* second intermediate in the aqueous cleavage of the Si-N bond of Si(OSiH3)(NH2)2-NHSiH3 (a cluster model of silicon oxynitride) by OH⁻, 3 further explicit waters, etchant at 1 mol/L, associative path; at this point: adduct: B3LYP-D4/C-PCM Si–N distance to the leaving group 2.032 angstrom
* first intermediate (IM1) in the aqueous reaction of the OH⁻ ion with Si(NHSiH3)(OH)2-NHSiH3 (silicon nitride cluster model, Si-N cleavage), 3 further explicit waters, etchant at 1 mol/L, associative path; at this point: adduct: B3LYP-D4/C-PCM Si–N distance to the leaving group 1.769 angstrom
* Si(OH)3-NHBH2 (SiBN cluster model) + F⁻ at TS1 of aqueous Si-N bond cleavage, 3 further explicit waters, etchant at 1 mol/L, associative path; at this point: Si-F forms: B3LYP-D4/C-PCM Si–N distance to the leaving group 1.756 angstrom, imaginary frequency (absolute value) 153 cm^-1, interatomic distance r(Si-F) for the developing bond 2.169 angstrom, angle of the bond being formed to the leaving-group bond 81 degrees
* the second transition state in the aqueous cleavage of the Si-N bond of SiF3-N(SiH3)2 (a cluster model of silicon nitride) by HF with acetic acid, 3 further explicit waters, etchant at 1 mol/L, its parts already together, associative path; at this point: H transfer: B3LYP-D4/C-PCM Si–N distance to the leaving group 1.809 angstrom, imaginary frequency (absolute value) 1010 cm^-1
* the second transition state in the aqueous cleavage of the Si-N bond of Si(OSiH3)3-NHSiH3 (a cluster model of silicon oxynitride) by HF, 3 further explicit waters, etchant at 1 mol/L, associative path; at this point: H transfer: B3LYP-D4/C-PCM Si–N distance to the leaving group 1.800 angstrom, imaginary frequency (absolute value) 741 cm^-1
* fourth transition state in the aqueous cleavage of the Si-N bond of Si(NH2)2(OH)-NHSiH3 (a cluster model of silicon nitride) by H2O2 (keeping its O-O bond), 3 further explicit waters, etchant at 1 mol/L, associative path; at this point: Si-N breaks: B3LYP-D4/C-PCM Si–N distance to the leaving group 2.462 angstrom, imaginary frequency (absolute value) 162 cm^-1
* fourth transition state in the aqueous cleavage of the Si-N bond of Si(NH2)3-N(SiH3)2 (a cluster model of silicon nitride) by F⁻ with NH4⁺, 3 further explicit waters, etchant at 1 mol/L, its parts already together, associative path; at this point: Si-N breaks: B3LYP-D4/C-PCM Si–N distance to the leaving group 2.965 angstrom, imaginary frequency (absolute value) 65 cm^-1
* reactant complex of the gas-phase ligand exchange Si(CH3)3(N(CH3)2) + Al(CH3)3 → Si(CH3)4 + Al(N(CH3)2)(CH3)2, calculated as a singlet: ωB97X-D3(BJ) Si-N internuclear distance for the bond broken in going from reactants to products 1.81 angstrom, MBO(Si–N) for the bond broken during the reaction 0.84, Al-C internuclear distance for the bond broken in going from reactants to products 1.98 angstrom, MBO(Al–C) for the bond broken during the reaction 1.04, d(Si–C) for the bond formed by the reaction 3.63 angstrom, Si–C Mayer BO (bond made in the reaction) 0.03
* second intermediate minimum on the reaction profile for Si–N scission by OH⁻ in the water-solvated silicon nitride model cluster Si(NH2)2F-NHSiH3, 4 further explicit waters, etchant at 1 mol/L, associative path; at this point: adduct: B3LYP-D4/C-PCM Si–N distance to the leaving group 2.089 angstrom, length of the new Si-O bond 1.658 angstrom, angle between the newly formed bond and the leaving-group bond 88 degrees
* fifth transition state in the aqueous cleavage of the Si-N bond of Si(NH2)2(OH)-N(SiH3)2 (a cluster model of silicon nitride) by acid hydrolysis with H3O⁺, 3 further explicit waters, etchant at 1 mol/L, associative path; at this point: Si-N breaks: B3LYP-D4/C-PCM Si–N distance to the leaving group 2.640 angstrom, imaginary frequency (absolute value) 90 cm^-1
* third intermediate in the aqueous cleavage of the Si-N bond of Si(NH2)2(OH)-NHSiH3 (a cluster model of silicon nitride) by HF with H3PO4, 3 further explicit waters, etchant at 1 mol/L, its parts already together, associative path; at this point: adduct: B3LYP-D4/C-PCM Si–N distance to the leaving group 1.962 angstrom, length of the new Si-F bond 1.707 angstrom, angle between the newly formed bond and the leaving-group bond 88 degrees
* first transition state in the aqueous cleavage of the Si-N bond of Si(OH)3-NH2 (a cluster model of silicon nitride) by OH⁻ with N(CH3)4⁺, 3 further explicit waters, etchant at 1 mol/L, its parts already together, associative path; at this point: Si-O forms: B3LYP-D4/C-PCM Si–N distance to the leaving group 1.726 angstrom, imaginary frequency (absolute value) 131 cm^-1, interatomic distance r(Si-O) for the developing bond 2.463 angstrom, angle of the bond being formed to the leaving-group bond 79 degrees
* second intermediate in the aqueous cleavage of the Si-N bond of SiF3-N(SiH3)2 (a cluster model of silicon nitride) by HF with acetic acid, 3 further explicit waters, etchant at 1 mol/L, its parts already together, associative path; at this point: adduct: B3LYP-D4/C-PCM Si–N distance to the leaving group 1.956 angstrom
* reactant complex (RC) for C6H5NH2 + SiCl(OSiH3)3 → HCl + Si(OSiH3)3(NHC6H5) in the gas phase, singlet; second reactant: a molecular model of a chloride; surface modeled: silica: ωB97X-D3(BJ) d(Si–N) for the bond formed by the reaction 3.46 angstrom, Si–N Mayer BO (bond made in the reaction) 0.00
* first transition state in the aqueous cleavage of the Si-N bond of SiH3-NHSiH3 (a cluster model of hydrogen-rich nitride or polysilazane) by HF with H3O⁺, 3 further explicit waters, etchant at 1 mol/L, its parts already together, associative path; at this point: Si-F forms and H transfer: B3LYP-D4/C-PCM Si–N distance to the leaving group 1.912 angstrom, imaginary frequency (absolute value) 185 cm^-1, interatomic distance r(Si-F) for the developing bond 2.205 angstrom, angle of the bond being formed to the leaving-group bond 172 degrees
* the product complex of the gas-phase reaction Si(CH3)3(NHSi(CH3)3) + HOSiH2OSiH2OH → Si(CH3)3(OSiH2OSiH2OH) + Si(CH3)3(NH2), singlet; path: proton relay through the neighboring OH; second reactant: a molecular model of a pair of neighbouring silanols; surface modeled: silica: ωB97X-D3(BJ) Si-N internuclear distance for the bond broken in going from reactants to products 4.07 angstrom, MBO(Si–N) for the bond broken during the reaction 0.00, H-O distance (shorter bond that the reaction breaks) 3.33 Å, H-O Mayer bond order (shorter bond that the reaction breaks) 0.00, H-O distance (longer bond that the reaction breaks) 3.39 Å, H-O Mayer bond order (longer bond that the reaction breaks) 0.00